First-principles data

formula; symmetry; system; method; remark; surface energy [J/m²]
Ba6Cd7Ge30K2Sn9; R3; (10-11) facet; r2SCAN+rVV10; may be polar; 0.78
ReSc2Tc3; P63/mmc; (10-10) facet; r2SCAN; -; 2.33
Al6Ba3O16Si2; C2; (1 0 0) facet; PBEsol; -; 1.17
CuIn8O8; Fm-3m; (1 1 1) facet; r2SCAN; -; 0.59